CdMnZnSe$_{3}$ (Imm2, no. 44)
functional: AM05
remark: not the ground state
net magnetic moment μ: 0.83 μB per atom

MnSnO$_{4}$ (Cmmm, no. 65)
functional: RPBE
net magnetic moment μ: 0.50 μB per atom